Computed values

With DFT-PBEsol, we obtain for Pd5ZnSe [P4/mmm] a ρ(300 K) of 25.6 uOhm cm.

With PET-OMat-S (machine-learned potential), we obtain for Zn5S3Te2 [#5] ([010] axis strained by +3%, remaining dimensions unchanged) (remark: without LO-TO splitting) a highest-frequency Γ mode without LO–TO splitting of 276 1/cm.

Calculations on TiP2O6F2 [P-3] with HSE06+D3 yield a calculated lowest direct band-gap energy E_dir of 4.668 eV.

With DFT-PBEsol, we obtain for SnK2TeO6 [#146] an E_form of -1.58 eV atom⁻¹.

With rVV10, we obtain for 1T-CrTe2 [P-3m1] a frequency of the lowest Γ-point optical mode (negative values denote imaginary frequencies) of 98.67 1/cm.

With DFT-r2SCAN, we obtain for MoTiSi4 [#123] an electronic DOS in a window of about ±0.2 eV centered on the Fermi energy of 0.309 states/eV per atom, a directionally averaged bare plasma frequency of 4.475 eV, an ωp (basal plane) of 4.901 eV, a c-axis Drude plasma frequency of 3.471 eV, an orientationally averaged ρλ figure of merit of 14.88 10⁻¹⁶ Ω m² and an in-plane ρλ product of 12.74 10⁻¹⁶ Ω m².

Calculations on WInN3 [#11] with DFT-r2SCAN (remark: doubtful: the cell may not be fully relaxed) yield a hole conductivity effective mass (directional harmonic mean) of 1.511 m0, a Hill shear modulus of 31.81 GPa, a Hill-averaged Young's modulus of 85.15 GPa and a highest Γ-point phonon frequency of the simulation cell of 948.5 1/cm.

Calculations on Al2Fe7 [#164] with optB88-vdW (remark: doubtful: it includes the strain energy of another functional's geometry) yield an E_form of -0.18 eV atom⁻¹.

With HISS, we obtain for MgCaSrAsP [#36] an average electron effective mass of 0.34 m0.

Calculations on cesium hexafluoroosmate(V) (CsOsF6) [#148] with MS0 yield a max. atomic spin moment ms of 2.262 Bohr magnetons.

Calculations on Ir2Nb [#139] with MS2 yield a calculated bandgap of 0.00 eV.

Calculations on Cu2ZnIn2Se4S [Cm] with PET-OMat-S (machine-learned potential) yield an E_form of -0.50 eV atom⁻¹.

With DFT-r2SCAN, we obtain for In2B2O4SeS [Cm] a frequency of the lowest Γ-point optical mode (negative values denote imaginary frequencies) of 52.62 1/cm, a relative permittivity εr (electronic contribution, averaged over directions) of 4.326 and a long-wavelength refractive index n∞ averaged over polarisation directions of 2.080.

Calculations on Au3Hf2Mg [#123] (7.5 GPa) with DFT-r2SCAN yield an electronic DOS in a window of about ±0.2 eV centered on the Fermi energy of 0.680 states/eV per atom.

Calculations on W3Ti3Ge2Si [#189] with rMS-RPBEl yield an E_form of -0.42 eV atom⁻¹.

With DFT-r2SCAN, we obtain for Zn3Mg3S2TeSe3 [#8] (remark: doubtful) a hole conductivity effective mass (directional harmonic mean) of 0.583 m0.